Gd3YO4F4 (space group #8) / DFT-PBEsol / avg. distance from Gd to its 8 NNs 2.370 Å / avg. distance from Y to its 8 NNs 2.344 Å